DFT results

crystal  case  method  remark  result
a-InGaZnO₄ (low density, 5.24 g/cc)  O atom (neighbours Zn at 1.97 Å (which has 4 O), Zn at 1.98 Å (4 O), In at 2.15 Å (5 O), In at 2.22 Å (6 O); 2.53 Å from the defect) at an O vacancy (charge +1; the missing O was bonded to 2 In and 1 Zn; nearest metals In at 2.0 Å, In at 2.0 Å, Zn at 2.2 Å, Zn at 3.1 Å and Ga at 3.1 Å)  r2SCAN  a learned potential made the glass; this form is never the stable one in HSE06  site-projected s spin magnetisation (PAW sphere) 0.007 electrons; p-electron spin moment of the atom within its PAW sphere 0.056 electrons
amorphous SiO2 with 4.1 OH per nm²  reaction [C2H3O2]* + MoO2Br2 → Br* + [C2H3O2]MoO2Br at a full inhibitor layer of acetic acid (bound by AcOH + OH* → C2H3O2* + H2O; 3.4 per nm²), 1.45 nm² cell, gas at 10 Pa  transition-state theory on HSE06-D3(BJ)//r²SCAN+rVV10  not checked against measurements; a higher saddle may lie on the way; an unconfirmed saddle; one patch of a glass that a learned potential made; the slab has a lower form; with estimated vibrations  log10 of the rate constant from the adsorbed state in s⁻¹ at 400 °C -1.1